Simulation summary

compound & symmetry & case & functional & remark & total spin magnetic moment of the cell [μ_B] & maximum site-projected spin moment [μ_B] \\
\hline
cinnabar (HgS) & P3221 & As substituting for S, 1 in 12 & DFT-PBEsol & doubtful: the moment doesn't fit the electron count, so bands are partly filled on this k-mesh & 0.774 & 0.161 \\